Task: estimate the r2SCAN result for Ga2GeTe in I-42d (+2% biaxial strain in the (001) plane).
Answer: strain along the (001) plane normal -1.715 %